Within DFT-r2SCAN, Cu2Al (space group I4/mmm, No. 139) is found to have a L* value of 77, a CIELAB a* of 16, a b* (CIELAB color) of 3 and a C*ab of 16.

Within DFT-r2SCAN, Sr4Pd4O11 (space group P1, No. 1) is found to have an elastic stiffness constant C44 of 41.6 GPa, an elastic stiffness constant C55 of 48.4 GPa, an elastic stiffness constant C66 of 68.6 GPa, an elastic stiffness constant C14 of -0.9 GPa, an elastic stiffness constant C15 of -1.6 GPa and an elastic stiffness constant C16 of 21.3 GPa.

The 121Sb Mössbauer spectrum of FrCuSb2S4 (space group C2/c, No. 15) was studied in r²SCAN+rVV10, where its δ(Sb) relative to InSb equals -3.96 mm/s, its electric quadrupole interaction parameter eQV_zz for antimony equals 11.03 mm/s, its EFG Vzz (Sb) equals -25.2 ×10²¹ V/m² and its asymmetry parameter of the electric field gradient at Sb equals 0.57.

Within DFT-r2SCAN, Y2Pt3AgSi4 (space group P-4m2) is found to have an intensity reflection coefficient at 450 nm of 39 %, an intensity reflection coefficient at 550 nm of 39 %, an intensity reflection coefficient at 633 nm of 49 % and an intensity reflection coefficient at 650 nm of 51 %.

Cu2Mg(PO4)2 (space group P1, No. 1) was studied in r²SCAN+U, where its NN P–O separation equals 1.51 Å, its NN Cu–O separation equals 1.91 Å and its NN Mg–O separation equals 1.99 Å.

Within DFT-r2SCAN, CoSb2-type iridium dinitride is found to have a Pugh's ratio B/G of 1.63, a P-wave velocity VP of 7.08 km s⁻¹, a transverse sound velocity of 4.12 km s⁻¹, an average speed of sound of 4.57 km s⁻¹, a ΘD of 650 K and a κ_min of 1.9 W/(m·K).

Within DFT-r2SCAN, NiCu5In2 (space group P4/mmm) is found to have a G-modulus of 30.0 GPa, a Young's modulus of 83.9 GPa, a Poisson's ratio of 0.40, a volumetric mass density of 9.26 g/cm3, an incompressibility K of 135 GPa and a universal anisotropy index A^U of 7.9.

Yb2CuOsO6 (space group C2/m) was studied in r²SCAN+U, where its NN Os–O separation equals 1.95 Å, its NN Cu–O separation equals 1.98 Å and its NN Yb–O separation equals 2.19 Å.